{"compound": "GeSb2Se2Te2", "space_group": "R3m", "system": "sheet, 1 layer", "method": "DFT (LDA)", "remark": "doubtful", "E_vac − E_VBM [eV]": 5.91}